{"compound": "a-SiO₂ with 4.1 surface OH sites per nm²", "system": "band of the bend of CH bonded to two C and Hf (the 2nd highest in wavenumber of 6 such; one mode per cell) at the reacting site after the step O-H* + O-Hf(C5H5)(NMe2)2* → (O)2Hf(C5H5)(NMe2)* + HNMe2 (earlier: HfCp(NMe2)3 binds at O-H and loses NMe2 as HNMe2), cell area 1.5 nm²", "method": "DFT (PBEsol)", "remark": "such values missed their lab check in r2SCAN+rVV10; one small patch, and a learned potential made the glass; the product may have lower forms", "harmonic vibrational frequency [cm⁻¹]": 1231}
{"compound": "IGZO", "space_group": "P2/m", "system": "nitrogen atom occupying an oxygen lattice site next to a tin atom occupying a gallium lattice site, Ga and Zn ordered in rows, charge 0, on the O site with 2 Ga at 1.88 to 2.15 Å and 2 Zn at 1.97 Å, atom: Ga with 1 N at 1.88 Å and 3 O at 1.90 to 1.91 Å, 1.9 Å from the defect", "method": "HSE06 ΔSCF on r2SCAN geometries", "remark": "such values missed their lab check, which had only other elements", "Ga 2p XPS chemical shift relative to the defect-free host [eV]": -0.32}